triclinic KGeH$_2$F$_8$ (space group #2) by r²SCAN => volume 13 Å³/atom
hexagonal Y$_8$Pt (space group #189) by r²SCAN => states at Fermi level with spin-orbit coupling 1.16 per eV per atom, cohesive energy with spin-orbit coupling 4.49 eV/atom
tetragonal Nb$_5$Rh$_4$Cu (space group #123) by r²SCAN => permittivity at 633 nm (ε1) -1.0, permittivity at 633 nm (ε2) 31
NaScP2S6 (space group Fdd2) by r²SCAN => mean Bader charge (Na) 0.88 e, mean Bader charge (Sc) 1.88 e, mean Bader charge (P) 1.33 e, mean Bader charge (S) -0.90 e
monoclinic AgTeAt (space group #12) by HSE06 => computed least direct gap 0.75 eV, computed band gap with spin-orbit coupling 0.08 eV, computed least direct gap with spin-orbit coupling 0.08 eV
triclinic SrZnOsO$_5$ (space group #2) by HSE06 => computed least direct gap 1.06 eV
rhombohedral Y$_6$TcO$_{12}$ (space group #148) by r2SCAN shifted to the HSE06 gap => refractive index at long wavelengths 2.16, electronic permittivity 4.65, refractive index at 589 nm 2.22, birefringence at long wavelengths 0.052, birefringence at 589 nm 0.029, onset of direct absorption at 1 per μm 1.75 eV
orthorhombic CaLa$_2$N$_2$ (space group #71) by r²SCAN => site moments (Ca) 0.03 μB, site moments (La) 0.04 μB
Pd5Sb2Te2 (space group C2/m) by r²SCAN => electrons per atom (filled shells, Te 5s) 1.8, band centre from the Fermi level (filled shells, Te 5s) -11.89 eV, electrons per atom (filled shells, Te 5p) 4.1, band centre from the Fermi level (filled shells, Te 5p) -3.79 eV
orthorhombic FrPH$_4$ (space group #63) by r2SCAN shifted to the HSE06 gap => refractive index at long wavelengths 1.69, electronic permittivity 2.86, refractive index at 589 nm 1.75, birefringence at long wavelengths 0.077, birefringence at 589 nm 0.121, Abbe number 14
monoclinic Zr$_2$Rh$_3$Cu$_4$ (space group #12) by r²SCAN => resistivity times mean free path along worst axis 17.1 ×10⁻¹⁶ Ω m²
monoclinic Rb$_3$PmSm$_2$S$_6$ (space group #12) by r2SCAN+rVV10 => electrons per atom (filled shells, Rb 4p) 6.0, band centre from the valence band top (filled shells, Rb 4p) -9.99 eV, electrons per atom (filled shells, Pm 5d) 1.8, electrons per atom (filled shells, Sm 5d) 1.8, electrons per atom (filled shells, S 3p) 4.9, band centre from the valence band top (filled shells, S 3p) -1.28 eV
tetragonal LaNiP (space group #109) by r²SCAN => elastic constant (C11) 187 GPa, elastic constant (C12) 63.7 GPa, elastic constant (C13) 80.3 GPa, elastic constant (C33) 189 GPa, elastic constant (C44) 49.0 GPa, elastic constant (C66) 52.4 GPa
monoclinic BaSr$_2$IrO$_6$ (space group #14) by r²SCAN => mean Bader basin volume (Ba) 23.4 Å³, mean Bader basin volume (Sr) 17.2 Å³, mean Bader basin volume (Ir) 10.7 Å³, mean Bader basin volume (O) 14.7 Å³
hexagonal Zr$_4$C$_2$SbSe (space group #187) by r²SCAN => states at the Fermi level per eV per atom of its element (Zr 4d) 0.45, states at the Fermi level per eV per atom of its element (C 2p) 0.079, states at the Fermi level per eV per atom of its element (Sb 5s) 0.015, states at the Fermi level per eV per atom of its element (Sb 5p) 0.86, states at the Fermi level per eV per atom of its element (Se 4p) 0.041
tetragonal MoPt$_6$Au (space group #123) by r²SCAN => bulk modulus 255 GPa
monoclinic BiSb$_3$Se$_6$ (space group #11) by r2SCAN+rVV10 => mean Bader basin volume (Bi) 24.2 Å³, mean Bader basin volume (Sb) 23.8 Å³, mean Bader basin volume (Se) 31.4 Å³
tetragonal RhPdPt$_6$ (space group #123) by r²SCAN => colour CIELAB (L*) 89, colour CIELAB (a*) -1, colour CIELAB (b*) 3, colour CIELAB (C*) 3
orthorhombic Fe$_2$Co$_3$Zn (space group #65) by r²SCAN => resistivity times mean free path along worst axis 13.3 ×10⁻¹⁶ Ω m², spin polarisation of current 95 %
HfCo2B2 (space group I4/mmm) by r²SCAN => states at the Fermi level 0.32 per eV per atom
V5W4Mo (space group P4/mmm) by r²SCAN => plasma frequency 7.11 eV, rms Fermi velocity 5.77 ×10⁵ m/s, resistivity times mean free path 6.56 ×10⁻¹⁶ Ω m², lowest plasma frequency 6.36 eV, highest plasma frequency 7.46 eV, resistivity times mean free path along best axis 5.92 ×10⁻¹⁶ Ω m²
tetragonal TaNi$_4$P$_2$ (space group #136) by r²SCAN => formation energy -0.6 eV/atom
TlPbI2Cl (space group Cmcm) by r2SCAN+rVV10 shifted to the HSE06 gap => refractive index at 589 nm (along a) 2.66, refractive index at 589 nm (along b) 2.59, refractive index at 589 nm (along c) 2.40
rhombohedral Bi$_2$SbAs (space group #160) by r2SCAN+rVV10 => states at the Fermi level per eV per atom of its element (Bi 6s) 0.025, states at the Fermi level per eV per atom of its element (Bi 6p) 0.095, states at the Fermi level per eV per atom of its element (Sb 5s) 0.011, states at the Fermi level per eV per atom of its element (Sb 5p) 0.17, states at the Fermi level per eV per atom of its element (As 4s) 0.023, states at the Fermi level per eV per atom of its element (As 4p) 0.17